Computed values

Within r2SCAN+rVV10, AgC4N3 (space group Ima2) is found to have a bulk modulus K of 29 GPa.